Calculated properties

Q: What does r2SCAN+D3(BJ) give for ScSbSe₃ in P2₁/m?
A: The shortest bond length from Sc to its first coordination sphere is 2.700 Å and the longest Sc bond length in the first coordination shell is 2.806 Å.

Q: What does DFT-r2SCAN give for Y3Sc2InN6 in C2/m?
A: The shortest bond length from Sc to its first coordination sphere is 2.234 Å and the longest Sc bond length in the first coordination shell is 2.417 Å.